First-principles data

α-cristobalite SiO2(101) with 4.9 single silanols per nm², O atom (in GeH3O3; bonded to 2 O) of the adsorbed product of the step O-GeH3* + O3 → O-GeH2(OOOH)* (earlier: Ge2H6 binds at O-H and loses GeH3 as GeH4; GeH3 = germyl), coverage 0.61 per nm² by PBEsol ΔSCF on r2SCAN+rVV10 geometries (remark: not checked against measurements; the product may have lower forms; less sure, as electrons probably drifted into a level that the hole pulls down) -> O 1s CLS vs. O bonded to 2 O in gas-phase O3 -6.20 eV